Simulation summary

compound & space group & theory & result \\
\hline
Pd12Te & P-1 & r²SCAN & magnetic polarization J 0.14 T; degree of spin polarisation at the Fermi energy -49 % \\
Fe2Pt8Zn & C2/m & r²SCAN & magnetic polarization J 0.63 T; degree of spin polarisation at the Fermi energy -28 % \\
Sr4ZnGa & P4/mmm & r²SCAN+rVV10 & magnetic polarization J 0.029 T; degree of spin polarisation at the Fermi energy 5 % \\
Np$_4$AgO$_{12}$ & P-1 & r²SCAN & magnetic polarization J 0.042 T \\
C$_{14}$H$_{18}$Cl$_4$MoN$_2$ & C2/m & r²SCAN+rVV10 & magnetic polarization J 0.057 T \\
CdCeKCl$_6$ & P-31c & r²SCAN+U & magnetic polarization J 0.040 T \\
Mg$_2$PuH$_7$ & P4$_1$2$_1$2 & r²SCAN & magnetic polarization J 0.66 T \\
TiMnO$_4$ & I-4m2 & r²SCAN+U & magnetic polarization J 0.53 T \\
Mn$_3$WB$_4$ & Pm & r²SCAN & magnetic polarization J 1.15 T; degree of spin polarisation at the Fermi energy 9 % \\
PaCdBr$_6$ & C2/m & r²SCAN+rVV10 & magnetic polarization J 0.044 T \\
Ruddlesden-Popper Ru$_3$Sr$_4$O$_{10}$ & I4/mmm & r²SCAN & magnetic polarization J 0.32 T; degree of spin polarisation at the Fermi energy -87 % \\
Co3Ru & I4/mmm & r²SCAN & magnetic polarization J 1.74 T; degree of spin polarisation at the Fermi energy -34 % \\
PtCo$_4$ & Imma & r²SCAN & magnetic polarization J 1.57 T; degree of spin polarisation at the Fermi energy -59 % \\
Ru4PdGa5 & P4/mmm & r²SCAN & magnetic polarization J 0.032 T; degree of spin polarisation at the Fermi energy -13 % \\
CuPbAg$_2$Br$_6$ & P1 & r²SCAN+U+rVV10 & magnetic polarization J 0.040 T; degree of spin polarisation at the Fermi energy -55 % \\
Mn$_3$Ta$_2$Zr & P4/mmm & r²SCAN & magnetic polarization J 0.051 T; degree of spin polarisation at the Fermi energy -57 % \\
Ag$_5$SrBa$_{12}$ & Immm & r²SCAN & magnetic polarization J 0.016 T; degree of spin polarisation at the Fermi energy 9 % \\
HfFeCo2 & R-3m & r²SCAN & magnetic polarization J 1.01 T; degree of spin polarisation at the Fermi energy -50 % \\
Pd$_2$Co$_2$Ti$_3$As$_4$ & Pm & r²SCAN & magnetic polarization J 0.094 T; degree of spin polarisation at the Fermi energy -66 % \\
Yb5Sn3 & P63/mcm & r²SCAN & magnetic polarization J 0.045 T; degree of spin polarisation at the Fermi energy -51 % \\
Fe$_2$Mo$_4$N & Fd-3m & r²SCAN & magnetic polarization J 0.55 T; degree of spin polarisation at the Fermi energy -36 % \\
AuMgY$_4$ & F-43m & r²SCAN & magnetic polarization J 0.025 T; degree of spin polarisation at the Fermi energy 1 % \\
Sc$_4$La$_5$Ge$_4$ & I4/m & r²SCAN & magnetic polarization J 0.19 T; degree of spin polarisation at the Fermi energy 7 % \\
CaEu2OsO6 & P21/c & r²SCAN & magnetic polarization J 0.87 T; degree of spin polarisation at the Fermi energy 100 % \\
Eu₃AsBr₃ & No. 221 & r²SCAN+rVV10 & magnetic polarization J 1.09 T; degree of spin polarisation at the Fermi energy 100 % \\
Cs2TlMoF6 & Fm-3m & r²SCAN+U & magnetic polarization J 0.17 T \\
Ta3Ru2 & P4/mmm & r²SCAN & magnetic polarization J 0.093 T; degree of spin polarisation at the Fermi energy 44 % \\
MnRhAs2 & P-3m1 & r²SCAN & magnetic polarization J 0.72 T; degree of spin polarisation at the Fermi energy 65 % \\
Ni5GeB & P4/mmm & r²SCAN & magnetic polarization J 0.082 T; degree of spin polarisation at the Fermi energy -45 % \\
Pu$_3$InBa$_4$O$_{12}$ & P-1 & r²SCAN+U & magnetic polarization J 0.11 T \\
Co$_8$Nb$_3$Zr & P3m1 & r²SCAN & magnetic polarization J 0.89 T; degree of spin polarisation at the Fermi energy -18 % \\
IrCa$_2$LiO$_6$ & P2$_1$/c & r²SCAN & magnetic polarization J 0.20 T; degree of spin polarisation at the Fermi energy 100 % \\